First-principles data

According to SOGGA, Ta3CrAl2C2 (P3m1, No. 156) (+2% biaxial strain in the (0001) plane) has a volume of 14 Å³/atom.
At the rev-vdW-DF2 level, Nb2ZrSe4Te2 (P-3m1, No. 164) shows a volume of 24 Å³/atom.
According to DFT (PBEsol), TaNiGe (P-62m, No. 189) has a volume of 14 Å³/atom.
According to sX-LDA, chalcopyrite CdSnAs2 has a volume of 27 Å³/atom.
At the PET-MAD-S 1.6 (machine-learned potential) level, Pb2Zr3O8 (C2/m, No. 12) shows a volume of 16 Å³/atom.
At the PET-OMat-S (machine-learned potential) level, PbHgSn2SeS3 (Cm, No. 8) shows a volume of 26 Å³/atom.
At the DFT (r2SCAN) level, YPtSiGe (C2/m, No. 12) shows a volume of 19 Å³/atom.
At the DFT-LDA level, C8H6I4 (P-1, No. 2) (at 3 GPa) shows a volume of 14 Å³/atom.
According to DFT-LDA, HgPbTe2 (P-4m2, No. 115) has a volume of 38 Å³/atom.
At the hybrid DFT (HSE06) level, Ta2Nb2Ru5 (Immm, No. 71) shows a volume of 15 Å³/atom.
At the DFT (PBEsol) level, Nb5MoPt4 (P4/mmm, No. 123) shows a volume of 16 Å³/atom.
According to PET-MAD-S 1.6 (machine-learned potential), Pb3Si3N8 (P-6, No. 174) (+1.6% biaxial strain in the (0001) plane) has a volume of 14 Å³/atom.